Simulation summary

crystal & space group & theory & bulk modulus [GPa] \\
\hline
Cs$_2$PtS$_2$ & Immm & HSE12s+SOC & 35 \\
Mg$_2$ScAl & P4/mmm & GGA-PBEsol & 58 \\